Compound  Symmetry  Case  Theory  Remark  Result
hafnium tin oxide HfSnO4  #65  tin-site vacancy, optimal growth conditions for forming the defect  r2SCAN with HSE06 band edges  -  ΔEf(q = +4) with the Fermi energy at the VBM 5.69 eV; ΔEf(q = +3) with the Fermi energy at the VBM 6.03 eV; ΔEf(q = +1) with the Fermi energy at the VBM 6.91 eV; ΔEf(q = 0) with the Fermi energy at the VBM 8.23 eV; ΔEf(q = -1) with the Fermi energy at the VBM 9.91 eV; ΔEf(q = -2) with the Fermi energy at the VBM 11.95 eV
gallium nitride GaN  -  interstitial phosphorus (P(i)) diffusion, wurtzite, q=+3  HSE06  this method missed its lab check  migration barrier in the (0 0 1) plane 1.24 eV
titanium oxide TiO2  #141  interstitial indium (In(i)) diffusion, anatase, q=+3  r²SCAN  -  barrier to long-range migration in three dimensions 0.90 eV
luzonite-type Ga3InP4  #215  (110) surface, P termination above 2 Ga, from the bulk band edges  r²SCAN  -  electron affinity (EA) 3.95 eV
α-Mg2C3  -  excess electron self-trapped as a small polaron  r²SCAN  no self-trapped carrier was found  trapping energy 0.00 eV
strontium platinum sulfide SrPt2S4  #11  (010) surface, a half layer of PtS2 termination above SrPtS2, PtS2 and SrPtS2  r²SCAN  -  vertical relaxation of surface platinum (negative towards the centre of the slab) -0.43 Å
K2SrCuN6O12  #69  (100) surface, a half layer of K2O4 termination above N, from the bulk band edges  r²SCAN  -  ionisation energy 4.91 eV
tungsten molybdenum selenide WMoSe4  #187  rhenium replacing molybdenum, optimal growth conditions for forming the defect  r2SCAN+rVV10 with HSE06 band edges  -  defect formation enthalpy with the Fermi energy at midgap 0.74 eV
B4 ZnO  -  magnesium-magnesium pair (Mg(Zn)–Mg(Zn))  HSE06  -  binding energy for p-type limit, EF = Ev (positive if bound) -0.01 eV; binding energy for EF = Ev + Eg/2 (positive if bound) -0.01 eV; binding energy for n-type limit, EF = Ec (positive if bound) -0.01 eV; binding energy for neutral pair from neutral constituents (positive if bound) -0.01 eV
Y0.5Bi0.5F3  #62  random substitutional alloy  r²SCAN  -  mean first-shell distance R for Y–F pairs 2.34 Å; mean first-shell distance R for Bi–F pairs 2.40 Å
ferroelectric orthorhombic HfO2  -  silicon-nitrogen pair (Si(Hf)–N(O))  r²SCAN  some electrons of N_O–Si_Hf(-3) may be the host's own; N_O–Si_Hf(-6) may not be converged; some electrons of N_O–Si_Hf(-6) may be the host's own  transition level ε(-3/-6) measured from the VBM 4.95 eV
La2O6S  #15  (310) surface, O termination above 4 O  r²SCAN  -  vertical relaxation of surface oxygen (negative towards the centre of the slab) -0.12 Å
barium copper scandium sulfide BaCuScS3  #63  -  r2SCAN with HSE06 band edges  -  p-type pinning level above the valence band edge -0.60 eV; n-type pinning energy below the conduction band minimum 0.21 eV
intermetallic Y4Ni3Pt  #6  (100) surface, a half layer of YNi termination above YNi and Ni and, on the other side, a half layer of YNi termination above YPt  r²SCAN  -  averaged surface energy E_surf 1.31 J m-2; half the trace of the mean surface stress tensor (tensile positive) 1.0 N/m
monoclinic ZrO2  -  strontium-niobium pair (Sr(Zr)–Nb(Zr))  HSE06  -  net spin magnetic moment ms at defect charge -1 0 μ_B; net spin magnetic moment ms at defect charge -2 1 μ_B; net spin magnetic moment ms at defect charge -3 2 μ_B
BaTe2  I4/mcm  (112) surface, ending in Te over Ba2Te2, from the bulk band edges  r2SCAN+rVV10  -  ionisation energy 3.96 eV
MnAl0.25Ir0.75  #123  random substitutional alloy  r²SCAN  -  mean first-shell distance R for Mn–Al pairs 2.70 Å; mean first-shell distance R for Mn–Ir pairs 2.67 Å; average Al–Al nearest-neighbor distance 2.88 Å; mean first-shell distance R for Al–Ir pairs 2.67 Å; average Ir–Ir nearest-neighbor distance 2.76 Å
Si3N4  -  interstitial sodium (Na(i)) diffusion, β-phase, q=+1  r²SCAN  this method missed its lab check  activation energy for migration along [0 0 1] 0.01 eV
Ti2Rh2SbAs  Pm  O on As's site, site 1a at 0.25 0 0.24, in the growth that favours it most  r2SCAN with HSE06 band edges  further charges may be stable  defect formation enthalpy with the Fermi energy at midgap 4.70 eV
wurtzite MgTe  P63mc  (11-20) surface, ending in MgTe over MgTe, from the bulk band edges  r2SCAN+rVV10  -  electron affinity (EA) 2.99 eV
MnTi2O4  I41/a  (110) surface, ending in half a plane of Mn over O, from the bulk band edges  HSE06  -  ionisation energy 4.39 eV
Ba3NiNb2O9  P-3m1  (01-12) surface, ending in half a plane of O over Ba  r2SCAN+U  -  specific surface energy 0.96 J m-2
potassium telluride K2Te  #225  (110) surface, a half layer of K2Te termination above K2Te, from the bulk band edges  HSE06  -  electron affinity (EA) 1.62 eV
Ba3MgGeN4  Pnna  (011) surface, ending in Ge over BaN, from the bulk band edges  r²SCAN  -  electron affinity (EA) 1.41 eV